Simulation summary

LuNi2RhB2 (space group Imma) was studied in DFT (r2SCAN), where its shear modulus G equals 122 GPa and its E-modulus equals 310 GPa. NiTiAs<sub>2</sub>O<sub>6</sub> (space group R3, No. 146) was studied in r2SCAN+rVV10, where its shear modulus G equals 29 GPa and its E-modulus equals 73 GPa. LuTl (space group Pm-3m, No. 221) was studied in DFT (r2SCAN), where its shear modulus G equals 17 GPa and its E-modulus equals 48 GPa. Within DFT (r2SCAN), Hf<sub>6</sub>SnBAs (space group P-6, No. 174) is found to have a shear modulus G of 91 GPa and an E-modulus of 225 GPa. Within DFT-PBE, A15 Ti<sub>3</sub>Ir (space group Pm-3n, No. 223) is found to have a shear modulus G of 8 GPa and an E-modulus of 25 GPa. CaTi(BO3)2 (space group R-3) was studied in r2SCAN+rVV10, where its shear modulus G equals 67.3 GPa and its E-modulus equals 173 GPa. Within DFT (r2SCAN), LaGa<sub>2</sub>Ge<sub>2</sub> (space group R-3m, No. 166) (ISPIN = 1) is found to have a shear modulus G of 34 GPa and an E-modulus of 87 GPa. MgZr5V4F30 (space group R-3) was studied in r2SCAN+U, where its shear modulus G equals 19.5 GPa and its E-modulus equals 31 GPa.